Calculated properties

## ferroelectric o-phase (Pca21) ZrO₂ (111) layer between two grounded Ru (0001) contacts, 6 cation planes thick, hcp Ru strained to fit the film, abrupt single-domain model, polarization counted from cubic fluorite, with 1/2 O removed and 1/2 N added for each outermost cation at its top interface, polarized toward the top interface, at the interface that the polarization points away from
r2SCAN+rVV10 results
remark: not checked against measurements
out-of-plane separation Δz between the film's outermost cations and the electrode's terminating plane: 2.87 Å
buckling of the first electrode layer: 0.14 Å
σ_Bader (electrode half next to the interface): 1.23 e/nm²
⟨q_Bader⟩ of the film's outermost O atoms: -1.25 e
height of the film's outermost O atom relative to its last cation plane: 0.95 Å

## (001)-oriented polar orthorhombic Hf₀.₅Zr₀.₅O₂ (space group Pca2_1) between short-circuited titanium-terminated TiN(111) electrodes, 8 cation planes thick, ordered alloy, rock-salt TiN strained to fit the film, abrupt single-domain model, polarization counted from cubic fluorite, with W in place of all the outermost cations and 1 O added for each outermost cation at its top interface, polarized away from the top interface, at the interface that the polarization points toward
r2SCAN+rVV10 results
remark: not checked against measurements; the film became distorted at an interface; the film reconstructed here
out-of-plane separation Δz between the film's outermost cations and the electrode's terminating plane: 2.65 Å
buckling of the first electrode layer: 0.19 Å
σ_Bader (electrode half next to the interface): 5.88 e/nm²
⟨q_Bader⟩ of the film's outermost O atoms: -1.41 e
height of the film's outermost O atom relative to its last cation plane: 1.57 Å